Calculated properties

We ran PBEsol on ZrCdAu$_{6}$Se$_{3}$S$_{3}$ in R3 and found that its energy of mixing ΔE$_{mix}$ (reference states: Au$_{6}$CdZrSe$_{6}$ and Au$_{6}$CdZrS$_{6}$, both in space group R3) is 14.07 meV per atom.